Relaxed structures from a DFT study of (1,5-cyclooctadiene)(ethylcyclopentadienyl)iridium adsorbed on bare Cu(111)

They can include metastable forms and reference structures, such as a clean host or a free molecule. Learned potentials proposed many of the starting structures, and made any amorphous part.

A slab (C15Cu108H21Ir), relaxed in r2SCAN+rVV10 with the first 54 atoms held:
145
Lattice="13.0813 0 0 -6.5407 11.3288 0 0 0 30" pbc="T T F"
Cu 2.907 0 5
Cu 7.267 0 5
Cu 11.628 0 5
Cu 0.727 1.259 5
Cu 5.087 1.259 5
Cu 9.448 1.259 5
Cu -1.454 2.518 5
Cu 2.907 2.518 5
Cu 7.267 2.518 5
Cu 0.727 3.776 5
Cu 5.087 3.776 5
Cu 9.448 3.776 5
Cu -1.454 5.035 5
Cu 2.907 5.035 5
Cu 7.267 5.035 5
Cu -3.634 6.294 5
Cu 0.727 6.294 5
Cu 5.087 6.294 5
Cu -1.454 7.553 5
Cu 2.907 7.553 5
Cu 7.267 7.553 5
Cu -3.634 8.811 5
Cu 0.727 8.811 5
Cu 5.087 8.811 5
Cu -5.814 10.07 5
Cu -1.454 10.07 5
Cu 2.907 10.07 5
Cu 1.454 0 7.056
Cu 5.814 0 7.056
Cu 10.174 0 7.056
Cu -0.727 1.259 7.056
Cu 3.634 1.259 7.056
Cu 7.994 1.259 7.056
Cu 1.454 2.518 7.056
Cu 5.814 2.518 7.056
Cu 10.174 2.518 7.056
Cu -0.727 3.776 7.056
Cu 3.634 3.776 7.056
Cu 7.994 3.776 7.056
Cu -2.907 5.035 7.056
Cu 1.454 5.035 7.056
Cu 5.814 5.035 7.056
Cu -0.727 6.294 7.056
Cu 3.634 6.294 7.056
Cu 7.994 6.294 7.056
Cu -2.907 7.553 7.056
Cu 1.454 7.553 7.056
Cu 5.814 7.553 7.056
Cu -5.087 8.811 7.056
Cu -0.727 8.811 7.056
Cu 3.634 8.811 7.056
Cu -2.907 10.07 7.056
Cu 1.454 10.07 7.056
Cu 5.814 10.07 7.056
Cu 2.173 1.245 9.102
Cu 6.533 1.246 9.1
Cu 10.892 1.241 9.096
Cu -0.007 2.504 9.102
Cu 4.355 2.505 9.101
Cu 8.713 2.502 9.098
Cu 2.17 3.761 9.107
Cu 6.537 3.763 9.1
Cu 10.892 3.761 9.093
Cu -0.005 5.023 9.108
Cu 4.359 5.022 9.094
Cu 8.713 5.023 9.099
Cu -2.19 6.286 9.094
Cu 2.171 6.283 9.105
Cu 6.537 6.282 9.099
Cu -0.008 7.54 9.104
Cu 4.356 7.54 9.099
Cu 8.713 7.543 9.099
Cu -2.189 8.802 9.099
Cu 2.172 8.8 9.1
Cu 6.533 8.799 9.1
Cu -4.369 10.058 9.1
Cu -0.01 10.059 9.098
Cu 4.352 10.055 9.1
Cu -2.188 11.317 9.101
Cu 2.17 11.313 9.098
Cu 6.531 11.313 9.098
Cu 0.714 1.229 11.135
Cu 5.079 1.237 11.141
Cu 9.433 1.235 11.135
Cu 2.904 2.491 11.14
Cu 7.256 2.497 11.141
Cu 11.61 2.492 11.123
Cu 0.707 3.749 11.147
Cu 5.083 3.756 11.138
Cu 9.429 3.756 11.131
Cu -1.485 5.021 11.114
Cu 2.913 5.016 11.112
Cu 7.257 5.016 11.142
Cu 0.715 6.285 11.148
Cu 5.084 6.276 11.135
Cu 9.43 6.278 11.137
Cu -1.472 7.538 11.136
Cu 2.906 7.546 11.132
Cu 7.256 7.535 11.141
Cu -3.647 8.793 11.142
Cu 0.715 8.802 11.136
Cu 5.08 8.796 11.142
Cu 7.256 10.05 11.141
Cu -1.466 10.051 11.141
Cu 2.897 10.054 11.143
Cu -3.644 11.306 11.141
Cu 0.716 11.31 11.141
Cu 5.075 11.308 11.142
H 0.218 3.857 13.293
H 0.553 6.27 13.269
H 10.786 3.439 13.473
H 2.821 3.197 13.56
H 2.664 7.217 13.655
C 0.975 4.26 13.99
H 3.34 5.644 13.99
C 1.182 5.689 13.968
H -2.294 6.053 13.987
H 10.842 1.07 14.15
C 2.531 6.323 14.28
H 1.598 2.277 14.416
C 2.058 3.269 14.358
H 9.444 3.103 14.531
C 10.539 3.179 14.514
H -0.832 1.895 14.839
C 11.159 1.835 14.864
C -2.059 5.692 14.98
C -2.13 4.314 15.39
H 3.62 4.204 15.547
Ir 0.013 5.152 15.624
C 2.705 3.624 15.701
C 2.624 6.709 15.76
H 10.861 1.502 15.861
H 2.289 7.744 15.876
C -1.699 6.496 16.105
H 3.664 6.678 16.113
H -1.623 7.571 16.127
H 3.013 2.711 16.214
C 1.744 4.407 16.59
C 1.732 5.843 16.625
C -1.764 4.262 16.758
C -1.467 5.596 17.196
H -1.694 3.371 17.362
H 1.475 3.905 17.517
H 1.474 6.302 17.578
H -1.178 5.877 18.198
